With HSE06, we obtain for a neutral Cu-on-Y antisite (14-fold site) in Y6CuBi2 in P31m (27-atom cell, from the pure elements) (remark: doubtful: it includes the strain energy of another functional's geometry) a defect formation enthalpy ΔHf of 0.9 eV.
With v2-sregTM, we obtain for the titanium oxide Ti3O4 in Fmmm a R(589 nm) of 80.51 %, an optical constant n at 589 nm of 0.590, an extinction coefficient k at 589 nm of 3.095, an optical constant n at 193 nm of 2.427 and an extinction coefficient k at 193 nm of 0.708.
With HSE03, we obtain for a (0001) film of Mn2Bi3 (about 9 Å thick) a work function φ of 3.8 eV.
Calculations on ordered Al0.5Ga0.5N in P3m1 with HSE06@PBE yield a computed bandgap of 4.1 eV.
Calculations on neutral v_Zr (site 2 of 3) in Zr3Nb2CN4 in Cm (30-site supercell, all Δμ = 0 relative to the elemental phases) with r2SCAN yield a defect formation enthalpy ΔHf of 2.1 eV.
Calculations on C_N (next to 6 Nb) in hafnium tantalum niobium nitride HfTa2Nb3N6 in P-6m2 (1 out of 24) with MACE-MPA-0 (machine-learned potential) yield a substitutional energy of 1.8 eV.
With PBEsol, we obtain for the Pt-Ag-Ga compound Pt3AgGa2 in P4/mmm (remark: without LO-TO splitting) a maximum zone-center phonon frequency (no LO-TO splitting) of 227 1/cm.
With PBEsol, we obtain for the Fe-Pt-Ni compound Fe4Pt3Ni2 in C2/m a total magnetic moment per atom of 1.5 Bohr magnetons per atom.